We ran HSE06-D3(BJ)//r2SCAN+rVV10 on the reaction HfCl4* → Hf vacancy + HfCl4(g) at a top Hf atom (originally bonded to 6 F) on HfF4(-111) surface (1.78 nm^2 surface supercell) (remark: not checked against measurements; a state may be metastable) and found that its etch product desorption energy is 1.89 eV.

We ran r2SCAN+rVV10 on the reaction Zn(en)* + 2 F* → Zn vacancy + ZnF2(en)(g) (en = ethylenediamine) at a top Zn atom (originally bonded to 5 F) on ZnF2(110) surface (1.65 nm^2 surface supercell) (remark: not checked against measurements) and found that its etch product desorption energy is 5.40 eV.

When the reaction Zr(PEt3)2* + 4 F* → Zr vacancy + ZrF4(PEt3)2(g) at a top Zr atom (originally bonded to 6 F; already out on the surface, 6.4 Å from its lattice site) on fluorinated (-111) surface of monoclinic ZrO2 with 18.0 F atoms per nm² (reconstructed surface, 1.33 nm² cell) is calculated with ωB97M-V//r2SCAN+rVV10 (remark: not checked against measurements; crowded by its periodic images; the surface has many rebuilt forms, and lower ones may exist; the surface is metastable, as it has a lower form), the etch product desorption energy is 4.31 eV.

When the reaction La(Me2amd)2* + Cl* → La vacancy + LaCl(Me2amd)2(g) (Me2amd = N,N'-dimethylacetamidinate) at a top La atom (originally bonded to 8 Cl) on LaCl3(10-10) surface (1.96 nm^2 surface supercell) is calculated with r2SCAN+rVV10 (remark: not checked against measurements), the etch product desorption energy is 4.63 eV.

When the reaction Ga(HCOO)3* → Ga(HCOO)3(g) at the added Ga atom (originally bonded to 6 F) on GaF3(01-12) with one added GaF3 unit (2.01 nm² cell) is calculated with rev-vdW-DF2//r2SCAN+rVV10 (remark: not checked against measurements; a state is an ion pair, not a neutral adsorbed molecule; a state may be metastable), the etch product desorption energy is 2.82 eV.

When the reaction Cu(NMe2)2* → Cu vacancy + Cu(NMe2)2(g) at a top Cu atom (originally bonded to 4 Cl) on CuCl2(001) (1.67 nm² cell) is calculated with HSE06-D3(BJ)//r2SCAN+rVV10 (remark: not checked against measurements; a lower magnetic state may exist; a state may be metastable; another spin state is close in energy; its electronic state is in doubt), the etch product desorption energy is 2.80 eV.

We ran rev-vdW-DF2//r2SCAN+rVV10 on the reaction Co(THF)* + 2 Cl* → CoCl2(THF)(g) at the added Co atom (originally bonded to 4 Cl) on CoCl2(10-14) with one added CoCl2 unit (1.49 nm^2 surface supercell) (remark: not checked against measurements) and found that its etch product desorption energy is 1.51 eV.

We ran ωB97M-V//r2SCAN+rVV10 on the reaction AlI2* + F* → Al vacancy + AlFI2(g) at a top Al atom (originally bonded to 6 F) on alpha-AlF3 (01-12), 6-fold coordinated site (1.92 nm^2 surface supercell) (remark: not checked against measurements; a state may be metastable) and found that its etch product desorption energy is 4.68 eV.

We ran HSE06-D3(BJ)//r2SCAN+rVV10 on the reaction La(dmae)3* → La vacancy + La(dmae)3(g) (dmae = 2-dimethylaminoethoxide) at a top La atom (originally bonded to 9 F) on LaF3(0001) surface (1.33 nm^2 surface supercell) (remark: not checked against measurements; a state may be metastable; crowded by its periodic images) and found that its etch product desorption energy is 6.63 eV.

We ran rev-vdW-DF2//r2SCAN+rVV10 on the reaction Y(tfac)3* + 3 H* (on O) → Y vacancy holding 3 H + Y(tfac)3(g) (tfac = trifluoroacetylacetonate) at a top Y atom (originally bonded to 5 O) on clean (111) surface of bixbyite Y2O3 (1.94 nm^2 surface supercell) (remark: not checked against measurements; a state may be metastable) and found that its etch product desorption energy is 5.07 eV.

When the reaction Zr(CF3COO)* + 3 F* → ZrF3(CF3COO)(g) at the added Zr atom (originally bonded to 6 F) on β-ZrF4(100) decorated with a single ZrF4 unit (1.54 nm^2 surface supercell) is calculated with ωB97M-V//r2SCAN+rVV10 (remark: not checked against measurements), the etch product desorption energy is 2.76 eV.

We ran RPBE//r2SCAN+rVV10 on the reaction Cu(dmae)* → Cu vacancy + Cu(dmae)(g) (dmae = 2-dimethylaminoethoxide) at a top Cu atom (originally bonded to 3 Cl) on CuCl(110) (1.60 nm² cell) (remark: not checked against measurements; the whole slab distorted, so it may not be the real surface) and found that its etch product desorption energy is 1.50 eV.

We ran RPBE//r2SCAN+rVV10 on the reaction Fe* + 3 F* → Fe vacancy + FeF3(g) at a top Fe atom (originally bonded to 5 F) on FeF3(01-12) at its fivefold site (1.33 nm^2 surface supercell) (remark: not checked against measurements) and found that its etch product desorption energy is 2.60 eV.